Formula  Symmetry  System  Functional  Remark  Calculated band gap [eV]  lab value
hafnium tin oxide (HfSn3O8)  Pm, #6  +0.8% uniaxial deformation along [100]  PBE  -  2.21  -
cubic antiperovskite Li3OBr  -  -  GW (G0W0 from PBE)  -  6.38  -
niobium rhenium sulfide (NbReS4)  -  two-dimensional crystal  HSE06  doubtful: the gap is so narrow that the bands may be crossed or inverted  0.02  -
ordered CsSnCl2.5Br0.5  Cmmm, #65  -  HSE06@PBE  -  0.99  -
tin zinc telluride (SnZnTe2)  P-4m2, #115  -  PW91  -  0.00  -
ordered W0.5Mo0.5Te2  P-6m2, #187  -  optB88-vdW  -  0.77  -
ordered W0.25Mo0.75S2  Imm2, #44  -  PBE+D3(BJ)  -  0.80  -
Co3NiSi4  P21  +4.5% biaxial strain in the (100) plane  LDA  -  0.00  -
strontium tin hafnium oxide (SrSnHf2O6)  P4/mmm, #123  -  r2SCAN+rVV10  -  3.31  -
ordered Sn0.75Ge0.25O2  Cmmm, #65  -  WC  -  0.24  -
ordered Mg0.5Zn0.5GeO3  R3, #146  -  HSE06@PBE  -  4.89  -
chalcopyrite AgGaSe2  -  +4.5% (001) biaxial strain  HSE06@PBE  -  1.17  unstrained AgGaSe2 (I-42d): band gap = 1.83 eV
Hf1 O8 Si2 W1  Imm2, #44  +2% (001) biaxial strain  HSE06@PBE  -  1.33  -
Al1 B3 N4  Imm2, #44  under 2 GPa  PBE+D4  -  2.01  -
ordered SnS0.5SeTe0.5  P3m1, #156  +2% (0001) biaxial strain  LDA  -  0.00  -
Fe-Co-Ni compound FeCoNi2  Cmmm, #65  same cell size and shape as FeCoPt2  LDA  -  0.00  -